Simulation summary

Q: What does GGA-PBEsol give for a nitrogen substitutional on oxygen (next to 2 Ir and 1 Ti) in orthorhombic TiIrO4 (space group Cmmm) (6.25% N)?
A: The DOS within ~0.4 eV of EF is 0.361 states/eV per atom.

Q: What does PW91 give for a neutral Si-on-Mo antisite in MoSi3C4 (space group P3m1) (32-atom cell) (remark: doubtful: the average over energy may be far from the value at the Fermi level itself, and can even change the other way)?
A: The DOS within ~0.4 eV of EF is 0.220 states/eV per atom.

Task: estimate the r²SCAN+D3(BJ) result for monoclinic Ga2AsI (space group Cm).
Answer: DOS within ~0.4 eV of EF 0.141 states/eV per atom

Q: What does DFT-LDA give for a tantalum substitutional on tungsten in α-WB (12.5% Ta)?
A: The DOS within ~0.4 eV of EF is 0.304 states/eV per atom.

Task: estimate the GGA-PBE result for a chlorine substitutional on nitrogen (site 2 of 2) in δ-MoN (space group P6_3mc) (1 in 16).
Answer: DOS within ~0.4 eV of EF 0.434 states/eV per atom

Task: estimate the DFT-LDA result for a neutral Ta vacancy in Ta6SnGe (space group Pm-3) (32-atom cell) (remark: doubtful).
Answer: DOS within ~0.4 eV of EF 0.858 states/eV per atom

Q: What does rVV10 give for Sb substituting for Te in WZrS2Te2 (space group P-6m2) (1 in 8) (remark: doubtful)?
A: The DOS within ~0.4 eV of EF is 0.540 states/eV per atom.

Q: What does optB88-vdW give for orthorhombic IrCoCu2Al4 (space group Cmm2)?
A: The DOS within ~0.4 eV of EF is 0.103 states/eV per atom.

Q: What does r²SCAN give for a zirconium substitutional on titanium in tetragonal HfTi2N3 (space group I4/mmm) (25% Zr)?
A: The DOS within ~0.4 eV of EF is 0.362 states/eV per atom.

Q: What does GGA-PBE give for O substituting for N in rock-salt HfN (space group Fm-3m) (1 in 16)?
A: The DOS within ~0.4 eV of EF is 0.300 states/eV per atom.

Task: estimate the DFT-LDA result for a substitutional gallium dopant in hcp Li (1 in 36).
Answer: DOS within ~0.4 eV of EF 0.434 states/eV per atom

Q: What does GGA-PBE give for a neutral vacant silicon site (next to 4 Ge, 1 Si and 5 W) in monoclinic WGeSi (space group Pm) (24-atom cell)?
A: The DOS within ~0.4 eV of EF is 0.371 states/eV per atom.

Q: What does GGA-PBE give for a neutral lanthanum antisite on the aluminum site in cubic Li2LaAl (space group Fm-3m) (32-atom cell)?
A: The DOS within ~0.4 eV of EF is 0.506 states/eV per atom.

Task: estimate the GGA-PBEsol result for cubic ZrNi4Sn (space group F-43m).
Answer: DOS within ~0.4 eV of EF 0.874 states/eV per atom

Q: What does r²SCAN+rVV10 give for NbW2ReS8 (space group Pmm2)?
A: The DOS within ~0.4 eV of EF is 0.324 states/eV per atom.

Task: estimate the GGA-PBE result for a fluorine substitutional on oxygen (site 3 of 4) in orthorhombic Re2MoO9 (space group Cmmm) (11.1% F) (remark: doubtful).
Answer: DOS within ~0.4 eV of EF 0.408 states/eV per atom

Task: estimate the rev-vdW-DF2 result for a neutral vacant sulfur site in hexagonal NbSSe (space group P-6m2) (24-atom cell) (remark: doubtful).
Answer: DOS within ~0.4 eV of EF 0.588 states/eV per atom

Q: What does rev-vdW-DF2 give for a neutral sulfur antisite on the tungsten site (site 3 of 3) in trigonal NbW3S7Se (space group P3m1) (36-atom cell) (remark: doubtful: the average over energy may be far from the value at the Fermi level itself, and can even change the other way)?
A: The DOS within ~0.4 eV of EF is 0.276 states/eV per atom.

Q: What does GGA-PBE give for a boron substitutional on carbon (next to 4 Mo and 2 W) in orthorhombic ordered W0.5Mo0.5C (space group Pmm2) (12.5% B)?
A: The DOS within ~0.4 eV of EF is 0.265 states/eV per atom.

Q: What does r²SCAN give for a neutral nitrogen self-interstitial in monoclinic InAl3N3P (space group Cm) (24-atom cell) (remark: doubtful)?
A: The DOS within ~0.4 eV of EF is 0.058 states/eV per atom.

Task: estimate the GGA-PBE result for a neutral Si vacancy (site 2 of 2) in SnSi2Ge3 (space group P3m1) (24-atom cell).
Answer: DOS within ~0.4 eV of EF 0.232 states/eV per atom

Q: What does SCAN give for a palladium substitutional on nickel (site 2 of 2) in monoclinic IrPtNi2Si4 (space group Pm) (under -1% of biaxial strain in the (100) plane (on the ordered crystal's own axes), 12.5% Pd)?
A: The DOS within ~0.4 eV of EF is 0.244 states/eV per atom.

Task: estimate the GGA-PBEsol result for Pd substituting for Ni (site 2 of 3) in Co3Pt2Ni3 (space group Pmmm) (8.33% Pd).
Answer: DOS within ~0.4 eV of EF 1.222 states/eV per atom, degree of spin polarisation around EF -59.89 %, total spin moment per cell 33.27 Bohr magnetons and largest atomic spin magnetic moment 1.856 Bohr magnetons

Q: What does GGA-PBE give for a sulfur substitutional on chlorine in orthorhombic TiOHCl (space group Pmm2) (25% S)?
A: The DOS within ~0.4 eV of EF is 0.364 states/eV per atom, the degree of spin polarisation around EF is 27.22 %, the total spin moment per cell is 5.232 Bohr magnetons and the largest atomic spin magnetic moment is 1.179 Bohr magnetons.

Task: estimate the BLYP result for cubic ordered Cs0.5Rb0.5SbO3 (space group Fm-3m) (remark: doubtful).
Answer: DOS within ~0.4 eV of EF 0.289 states/eV per atom

Task: estimate the GGA-PBE result for an antimony substitutional on tin in rhombohedral MoSn3S8 (space group R-3m) (1 in 6).
Answer: DOS within ~0.4 eV of EF 0.422 states/eV per atom

Task: estimate the BLYP result for tetragonal CuCr2Se4 (space group I4_1/amd) (remark: doubtful: the average over energy may be far from the value at the Fermi level itself, and can even change the other way).
Answer: DOS within ~0.4 eV of EF 0.345 states/eV per atom

Q: What does GGA-PBEsol give for a lead substitutional on titanium (site 2 of 4) in monoclinic Ti6CN5 (space group P2/m) (1 in 12)?
A: The DOS within ~0.4 eV of EF is 0.412 states/eV per atom.

Task: estimate the GFN1-xTB (tight binding) result for Sb substituting for Se (site 1 of 4) in NbWMo2Se8 (space group Pmm2) (1 in 16).
Answer: DOS within ~0.4 eV of EF 0.382 states/eV per atom

Q: What does GGA-PBE give for Hf3TaNb2C6 (space group P-3m1)?
A: The DOS within ~0.4 eV of EF is 0.296 states/eV per atom.

Q: What does DFT-LDA give for a copper substitutional on lithium (site 1 of 2) in rhombohedral TiNb3Li4 (space group R-3m) (under -1% of biaxial strain in the (111) plane, 1 in 16)?
A: The DOS within ~0.4 eV of EF is 0.680 states/eV per atom.

Task: estimate the GGA-PBE result for a neutral vacant rhodium site (site 1 of 2) in rhombohedral Rh5PtB6 (space group R32) (24-atom cell).
Answer: DOS within ~0.4 eV of EF 0.305 states/eV per atom